DFT results

When Cd₅S₄Se (Imm2) (uniaxially strained by -1.2% along [001]) is calculated with Stillinger-Weber (force field), the volume is 25 Å^3/atom.